Q: What does HSE06 + Boltzmann transport with a constant relaxation time give for BaGa2H2 [P-3m1] (cell and coordinates from the r²SCAN meta-GGA) (remark: the same calculation in r2SCAN missed its lab check on Hall coefficients for a constant mean free path; its Fermi surface is small, so slight doping could change this greatly; the mean Hall coefficient's sign depends on the scattering that is assumed)?
A: The ordinary Hall coefficient R_0 at 295 K in a weak field parallel to a (negative for electron-like carriers) is -89.0 ×10⁻¹⁰ m³/C, the ordinary weak-field Hall coefficient at 295 K with the field along the c axis (negative for electron-like carriers) is 772 ×10⁻¹⁰ m³/C and the 295 K ordinary Hall coeff. (low field, avg. over directions, − for electrons, + for holes) is 198 ×10⁻¹⁰ m³/C.